DFT results

Within DFT (r2SCAN), substitutional S on the N site (site 6 of 6) in In5AlN6 (P3m1, No. 156) (1 in 18) (remark: doubtful: it includes the strain energy of another functional's geometry) is found to have a substitution energy of 0.05 eV.